Calculated properties

Within r²SCAN, TaCrC (#156) (-0.75% biaxial strain in the (11-20) plane) is found to have a density of states within about 0.2 eV of the Fermi level of 0.419 states/eV per atom, a mean Fermi velocity of 4.063 10⁵ m/s, an energy relative to the unstrained cell of 2.351 meV/atom and a mean in-plane stress, positive in tension of -4.308 GPa.